Simulation summary

Crystal; Symmetry; Method; Volume [Å³/atom]
Zr8Co2NiPd; P422, no. 89; PET-OMat-S (machine-learned potential); 18.9
SrCdZn2Sn; Imm2, no. 44; DFT-LDA; 22.1